DFT results

1. orthorhombic RuIr5Ga6 (Immm): r²SCAN average Bader charge of Ru -0.49 e, average Bader charge of Ir -0.92 e, average Bader charge of Ga 0.85 e
2. triclinic CuCoBrCl3 (P1): r2SCAN+U+rVV10 average Bader charge of Cu 0.94 e, average Bader charge of Co 1.21 e, average Bader charge of Br -0.46 e, average Bader charge of Cl -0.57 e
3. BaCaS2 (P63/mmc): r2SCAN+rVV10 average Bader charge of Ba 1.42 e, average Bader charge of Ca 1.53 e, average Bader charge of S -1.48 e
4. Fr2PS5 (P-1): r2SCAN+rVV10 average Bader charge of Fr 0.84 e, average Bader charge of P 1.65 e, average Bader charge of S -0.67 e
5. monoclinic CuAl2(P2O7)2 (P21/c): r2SCAN+U average Bader charge of Cu 1.28 e, average Bader charge of Al 2.63 e, average Bader charge of P 3.92 e, average Bader charge of O -1.59 e
6. orthorhombic La6SnS4 (Cmcm): r2SCAN+rVV10 average Bader charge of La 1.39 e, average Bader charge of Sn -1.97 e, average Bader charge of S -1.59 e
7. hexagonal YbNi2Ge (P63/mmc): r²SCAN average Bader charge of Yb 1.42 e, average Bader charge of Ni -0.53 e, average Bader charge of Ge -0.36 e
8. rhombohedral YUC2 (R-3m): r²SCAN average Bader charge of Y 1.83 e, average Bader charge of U 2.00 e, average Bader charge of C -1.92 e
9. Ba2Pd6InSb (R-3m): r²SCAN average Bader charge of Ba 1.37 e, average Bader charge of Pd -0.56 e, average Bader charge of In 0.47 e, average Bader charge of Sb 0.16 e
10. orthorhombic Ag4ZnGa (Pmm2): r²SCAN average Bader charge of Ag -0.12 e, average Bader charge of Zn 0.26 e, average Bader charge of Ga 0.21 e
11. monoclinic Rb2PbUTe4 (P2/m): r2SCAN+rVV10 average Bader charge of Rb 0.78 e, average Bader charge of Pb 0.80 e, average Bader charge of U 1.81 e, average Bader charge of Te -1.04 e
12. tetragonal CoNi6Al (P4/mmm): r²SCAN average Bader charge of Co 0.25 e, average Bader charge of Ni -0.38 e, average Bader charge of Al 2.05 e
13. tetragonal Tb2Cu2In (P4/mbm): r²SCAN average Bader charge of Tb 1.44 e, average Bader charge of Cu -1.05 e, average Bader charge of In -0.76 e
14. monoclinic UO2(H2PO2)2·H2O (P21/c): r2SCAN+rVV10 average Bader charge of U 3.14 e, average Bader charge of H -0.15 e, average Bader charge of P 3.42 e, average Bader charge of O -1.30 e
15. SrCuF6 (P-1): r²SCAN average Bader charge of Sr 1.78 e, average Bader charge of Cu 1.82 e, average Bader charge of F -0.60 e
16. monoclinic Hf2V3Ge4 (P21/c): r²SCAN average Bader charge of Hf 1.44 e, average Bader charge of V 0.83 e, average Bader charge of Ge -1.35 e
17. cubic Zr6RhAu (Pm-3): r²SCAN average Bader charge of Zr 0.77 e, average Bader charge of Rh -2.31 e, average Bader charge of Au -2.33 e
18. orthorhombic K2PdTeSe (Imm2): r2SCAN+rVV10 average Bader charge of K 0.79 e, average Bader charge of Pd -0.11 e, average Bader charge of Te -0.61 e, average Bader charge of Se -0.85 e
19. rhombohedral CaCoF6 (R-3): r2SCAN+U average Bader charge of Ca 1.73 e, average Bader charge of Co 2.03 e, average Bader charge of F -0.63 e
20. monoclinic C9H11N3O2 (Cc): r2SCAN+rVV10 average Bader charge of C 0.23 e, average Bader charge of H 0.20 e, average Bader charge of O -0.80 e, average Bader charge of N -0.87 e
21. hexagonal Ti2Mn12P7 (P-6): r²SCAN average Bader charge of Ti 1.47 e, average Bader charge of Mn 0.53 e, average Bader charge of P -1.33 e
22. tetragonal Mg3AuZn2 (P4/mmm): r²SCAN average Bader charge of Mg 1.57 e, average Bader charge of Au -1.91 e, average Bader charge of Zn -1.40 e
23. monoclinic Ga2AlTe3 (C2/m): r2SCAN+rVV10 average Bader charge of Ga 0.26 e, average Bader charge of Al 1.87 e, average Bader charge of Te -0.79 e
24. tetragonal YSc3Zn4 (P4/mmm): r²SCAN average Bader charge of Y 1.48 e, average Bader charge of Sc 1.44 e, average Bader charge of Zn -1.45 e
25. tetragonal lithium nitridovanadate (Li7VN4) (P42/nmc): r²SCAN average Bader charge of Li 0.86 e, average Bader charge of V 1.85 e, average Bader charge of N -1.96 e
26. tetragonal Sr2ZnAl4Si3 (P-4m2): r²SCAN average Bader charge of Sr 1.35 e, average Bader charge of Zn -1.08 e, average Bader charge of Al 1.29 e, average Bader charge of Si -2.26 e
27. tetragonal Ti5FeRh4 (P4/mmm): r²SCAN average Bader charge of Ti 1.39 e, average Bader charge of Fe -1.21 e, average Bader charge of Rh -1.44 e
28. triclinic PtS6Cl2 (P-1): r2SCAN+rVV10 average Bader charge of Pt 0.51 e, average Bader charge of S 0.07 e, average Bader charge of Cl -0.46 e
29. Nb3Mn3C (I41md): r²SCAN average Bader charge of Nb 0.97 e, average Bader charge of Mn -0.32 e, average Bader charge of C -1.96 e
30. cubic Cs2SCl6 (Fm-3m): r2SCAN+rVV10 average Bader charge of Cs 0.87 e, average Bader charge of S 0.91 e, average Bader charge of Cl -0.44 e
31. tetragonal TiTa5W2 (I4/mmm): r²SCAN average Bader charge of Ti 1.08 e, average Bader charge of Ta 0.11 e, average Bader charge of W -0.82 e
32. orthorhombic ScHf3 (Pmmn): r²SCAN average Bader charge of Sc 1.26 e, average Bader charge of Hf -0.42 e